At the PBEsol level, ordered Sc2Te0.5Se2.5 (C2) (uniaxially strained by +2.4% along [100]) shows a hole mass (harmonic mean over directions) of 0.303 m_e, an energy relative to the unstrained cell of 2.749 meV/atom and a uniaxial stress, positive in tension of 1.534 GPa.
According to PBEsol, Pb4MnSe2Te3 (I4mm) (+2.4% biaxial strain in the (001) plane) (remark: not the ground state) has a largest spin moment on one atom of 4.389 μB, an energy relative to the unstrained cell of 12.10 meV/atom and a mean in-plane stress, positive in tension of 2.574 GPa.